## Au6MgPd [I4/mmm]
DFT (r2SCAN) results
energy of formation: -0.26 eV per atom